DFT results

WC predicts that D0a Ni3Nb(1 0 0) surface (8.4 Å thick layer) (remark: doubtful: it includes the strain energy of another functional's geometry) has a surface formation energy of 2.46 J/m2.

PET-OMat-S (machine-learned potential) predicts that NbTaC2(11-20) surface in R-3m (6.3 Å thick layer) has a surface formation energy of 2.85 J/m2.

GGA-PBEsol predicts that the (010) surface of W3Re in Immm (8.9 Å film) has a surface formation energy of 3.48 J/m2.

GGA-PBE predicts that CuW(1 1 0) surface in P4/mmm (7.5 Å thick layer) has a surface formation energy of 2.34 J/m2.

GGA-PBE predicts that a (11-20)-oriented surface of VN (vanadium(III) nitride) in P63mc (8.9 Å thick layer) (remark: doubtful: it includes the strain energy of another functional's geometry) has a surface formation energy of 1.48 J/m2.

GGA-PBE gives a (0 0 1)-oriented surface of FeGa3 (iron trigallide) in P42/mnm (13.1 Å thick layer) (remark: doubtful) a surface formation energy of 1.75 J/m2.

GGA-PBEsol predicts that SnCdSb2(11-20) surface in R3m (4.6 Å thick layer) has a surface formation energy of 0.35 J/m2.

LDA gives the (100) surface of WMoSi4 in C2/m (15.6 Å film) (remark: doubtful: it includes the strain energy of another functional's geometry) a surface formation energy of 2.74 J/m2.

SevenNet-l3i5 (machine-learned potential) gives AlB2-type zirconium boride(11-20) surface (4.7 Å thick layer) a surface formation energy of 2.58 J/m2.

SevenNet-0 (machine-learned potential) predicts that AgScS2(11-20) surface in R3m (3.7 Å thick layer) has a surface formation energy of 0.35 J/m2.

GGA-PBE predicts that fcc cobalt metal(1 1 0) surface (5.0 Å thick layer) has a surface formation energy of 2.46 J/m2. Measurements on Co (Fm-3m) find a mean surface energy of 1.95 J/m² (solid-vapour, near melting point).

GGA-PBE predicts that Cu3In2YO6(0 1 0) surface in C2/m (5.1 Å thick layer) (remark: doubtful: it includes the strain energy of another functional's geometry) has a surface formation energy of 0.83 J/m2.

CHGNet 0.3.0 (machine-learned potential) gives delafossite copper indium oxide(11-20) surface (8.4 Å thick layer) a surface formation energy of 0.51 J/m2.

MACE-MPA-0 (machine-learned potential) predicts that Sn3Ba(0001) surface in P63/mmc (8.1 Å thick layer) has a surface formation energy of 0.37 J/m2.

r²SCAN predicts that SnGe2Se2Te(11-20) surface in P3m1 (6.2 Å thick layer) (remark: doubtful: it includes the strain energy of another functional's geometry) has a surface formation energy of 0.33 J/m2.

GGA-PBE predicts that Ca2PI(11-20) surface in R-3m (17.2 Å thick layer) has a surface formation energy of 0.69 J/m2.